## NiAl(110) (clean surface), surface Ni atom (bonded to H, 6 Al and 4 Ni; 0.2 Å below the adsorbate-free surface's top heavy atom; one of 2 alike) beside reacted HBr (split into Br (on Al and Ni) and H (on Ni)), surface concentration Γ = 1.08 nm⁻²
PBEsol ΔSCF on r2SCAN+rVV10 geometries results
remark: its lab check passed, but had no case like this; other products may be lower
core-level Ni 2p3/2 binding energy (from the Fermi level, calibrated to one measured line): 852.76 eV
core-level Ni 2p3/2 binding-energy shift (relative to the substrate's own line): -0.11 eV

## clean NiSi(010) slab (Miller indices referred to the Pnma cell with b shortest), surface Ni atom (bonded to 4 Si, and to 2 C of the adsorbate; 0.2 Å above the adsorbate-free surface's top heavy atom) beside reacted MgCp2 (split into C5H5Mg (on Ni) and C5H5 (on Ni and Si)), surface concentration Γ = 0.89 nm⁻²
r2SCAN ΔSCF on r2SCAN+rVV10 geometries results
remark: its lab check passed, but had no case like this; the thin slab distorts; the surface is metastable, as it has a lower form; its calibration, in a metal, may not carry over; other products may be lower
core-level Ni 2p3/2 binding energy (from the Fermi level, calibrated to one measured line): 853.11 eV